Calculated properties

CCSD(T)//ωB97X-D3(BJ) gives the dissociation of an isolated VO(OH) molecule into V(OH) and O⁻ upon capture of a free electron (remark: not checked against measurements; some of this molecule's thresholds have a large triples correction) a thermodynamic threshold energy at 0 K of 5.30 eV. CCSD(T)//ωB97X-D3(BJ) predicts that the gas-phase reaction e + SiCl2(OH2) → SiCl(OH2) + Cl⁺ + 2e (remark: not checked against measurements) has a thermodynamic threshold energy at 0 K of 17.34 eV. PBE0-D3(BJ)//ωB97X-D3(BJ) predicts that the gas-phase dissociative electron attachment e⁻ + AlH(SMe) → Al(SMe)⁻ + H (remark: not checked against measurements) has a thermodynamic threshold energy at 0 K of 1.36 eV. r²SCAN-D4//ωB97X-D3(BJ) gives the gas-phase dissociative electron attachment e⁻ + HNsBu2 → CH3CH2CHNHCH(CH3)CH2CH3 + CH3⁻ (parent molecule: di-sec-butylamine) (remark: not checked against measurements) a thermodynamic threshold energy at 0 K of 3.15 eV. B2GP-PLYP-D3(BJ)//ωB97X-D3(BJ) gives the gas-phase dissociative ionization e⁻ + Mo(NtBu)(NH2)2 → Mo(NH2)2⁺ + NtBu + 2 e⁻ (remark: not checked against measurements; a ground state's spin is unsure) a thermodynamic threshold energy at 0 K of 11.78 eV. PBE0-D3(BJ)//ωB97X-D3(BJ) predicts that the gas-phase dissociative electron attachment e⁻ + (CH2SiH3)2 → SiH3CH2CH2⁻ (as loosely held pieces) + SiH3 (parent molecule: 1,4-disilabutane) (remark: not checked against measurements) has a thermodynamic threshold energy at 0 K of 2.94 eV. PBE0-D3(BJ)//ωB97X-D3(BJ) gives the gas-phase ion-pair formation e⁻ + MoOClBr → MoOCl⁺ + Br⁻ + e⁻ (remark: not checked against measurements) a thermodynamic threshold energy at 0 K of 8.85 eV. r²SCAN-D4//ωB97X-D3(BJ) predicts that the gas-phase dissociative electron attachment e⁻ + SnF4(PH3) → SnF3(PH3)⁻ (as loosely held pieces) + F (remark: not checked against measurements) has a thermodynamic threshold energy at 0 K of 0.88 eV.